Simulation summary

hexagonal GaN, yttrium substitutional on gallium, defect charge q = 0, n_def = 1 × 10^20 cm^-3, T = 300 K, RTA solution; PBEsol (partly with r²SCAN force constants) + T-matrix and Boltzmann transport (remark: the same calculation in r2SCAN missed its lab check; from a small supercell, whose images affect the defect strongly); frequency below which phonons contribute 50% of κL: 2.5 THz; phonon mean-free-path threshold below which 50% of heat conduction occurs: 230 nm